Simulation summary

La$_{3}$Sn (I4/mmm, #139) by r2SCAN meta-GGA → ρλ along the worst axis 20.3 ×10⁻¹⁶ Ω m²
Sc3CSe2 (Immm) by r2SCAN meta-GGA → ρλ along the worst axis 35.0 ×10⁻¹⁶ Ω m²
Zr$_{2}$IrAu (P4/mmm, #123) by r2SCAN meta-GGA → ρλ along the worst axis 24.2 ×10⁻¹⁶ Ω m², transport spin polarisation 3 %
YSn2Ge (P4/mmm) by r2SCAN meta-GGA → ρλ along the worst axis 10.6 ×10⁻¹⁶ Ω m²
LaRhIn (C2/m, #12) by r2SCAN meta-GGA → ρλ along the worst axis 37.3 ×10⁻¹⁶ Ω m²
Y$_{2}$AgAu$_{3}$ (P4mm, #99) by r2SCAN meta-GGA → ρλ along the worst axis 19.0 ×10⁻¹⁶ Ω m²
Mg$_{4}$NiPd$_{2}$ (R$\bar{3}$m, #166) by r2SCAN meta-GGA → ρλ along the worst axis 12.4 ×10⁻¹⁶ Ω m²
Cu$_{2}$Si (P$\bar{6}$2m, #189) by r2SCAN meta-GGA → ρλ along the worst axis 16.8 ×10⁻¹⁶ Ω m²